Simulation summary

RPBE on r2SCAN geometries run on Ti on Ni's site in amorphous Ni55W45, mean over sites (remark: the same calculation in r2SCAN missed its lab check; a learned potential made the glass; only 1 site gave a value; sites were chosen for an easy hop of the host's atom) finished: vacancy-mechanism activation energy referenced to Ni self-diffusion, ΔEm − Eb with Eb positive for attraction = -0.73 eV